crystal & system & functional & remark & result \\
\hline
Mo(110), with half a layer of O in threefold hollows (2×1) & N atom (bonded to C and N, and to Mo of the surface) of intact adsorbed 1,2,4-triazole, coverage 0.89 per nm² & r2SCAN+rVV10 & - & r(N-C) 1.34 angstrom; d(N–N) 1.36 angstrom; r(N_ads–Mo_surf) 2.27 angstrom; height above the topmost non-hydrogen atom of the adsorbate-free surface 1.1 angstrom \\
bare (-111) surface of monoclinic HfO2 & N atom (in C2H6N; bonded to 2 C, and to Hf of the surface) of the adsorbed product of the step HfCp(NMe2)3 → Hf(C5H5)(NMe2)2* + NMe2*, θ = 0.76 nm⁻² & r2SCAN+rVV10 & the product may have lower forms & r(N-C) 1.45 angstrom; r(N_ads–Hf_surf) 2.08 angstrom; height above the topmost non-hydrogen atom of the adsorbate-free surface 1.3 angstrom \\
(101) face of alpha-cristobalite SiO2 carrying 4.9 hydroxyls per square nanometre as single silanols & N atom (in C16H41N4Nb; bonded to C and Nb) of reacted Nb(NtBu)(NEt2)3 (turned into C16H41N4Nb (with H2 from the slab, on O)), θ = 0.61 nm⁻² & r2SCAN+rVV10 & other products may be lower & r(N-C) 1.45 angstrom; r(N-Nb) 1.75 angstrom; height above the topmost non-hydrogen atom of the adsorbate-free surface 2.4 angstrom \\
bare (0001)-oriented ruthenium surface & N atom (bonded to 2 C and Ta; one of 2 alike) of intact adsorbed Ta(NMe2)5, θ = 0.99 nm⁻² & r2SCAN+rVV10 & at best metastable, as a reacted form is lower & r(N-C) 1.45 angstrom; r(N-Ta) 2.09 angstrom; height above the topmost non-hydrogen atom of the adsorbate-free surface 4.5 angstrom \\
bare (110)-oriented tungsten surface & N atom (in C6H18HfN3; bonded to 2 C and Hf, and to W of the surface; one of 2 alike) of the adsorbed product of the step Hf(NMe2)4 → Hf(NMe2)3* + NMe2*, θ = 0.88 nm⁻² & r2SCAN+rVV10 & the product may have lower forms & r(N-C) 1.47 angstrom; r(N-Hf) 2.17 angstrom; r(N_ads–W_surf) 2.26 angstrom; height above the topmost non-hydrogen atom of the adsorbate-free surface 2.4 angstrom \\
bare (111)-oriented iridium surface & N atom (in C6H18N3Si; bonded to 2 C and Si) of reacted SiH(NMe2)3 (split into C6H18N3Si (on Ir) and H (on Ir)), θ = 0.98 nm⁻² & r2SCAN+rVV10 & other products may be lower & r(N-C) 1.45 angstrom; r(N-Si) 1.73 angstrom; height above the topmost non-hydrogen atom of the adsorbate-free surface 3.7 angstrom \\
Si(100)-(2×1), with one OH and one H on each dimer, and every OH on the same side of the row & N atom (in C8H25N4Zr; bonded to 2 C and Zr; one of 3 alike) of reacted Zr(NMe2)4 (turned into C8H25N4Zr (with H from the slab, on O)), coverage 0.85 per nm² & r2SCAN+rVV10 & other products may be lower & r(N-C) 1.44 angstrom; r(N-Zr) 2.06 angstrom; height above the topmost non-hydrogen atom of the adsorbate-free surface 3.2 angstrom \\
hydroxylated α-Al2O3(0001), with 15.3 bridging OH per nm² & N atom (in C8H24N4Ta; bonded to 2 C and Ta; accepting an H bond from O; one of 4 alike) of the adsorbed product of the step O-H* + Ta(NMe2)5 → O-Ta(NMe2)4* + HNMe2, coverage 0.73 per nm² & r2SCAN+rVV10 & the product may have lower forms & r(N-C) 1.46 angstrom; r(N-Ta) 2.13 angstrom; H-bond distance as acceptor, measured to the H on the donor O 1.80 angstrom; height above the topmost non-hydrogen atom of the adsorbate-free surface 2.6 angstrom \\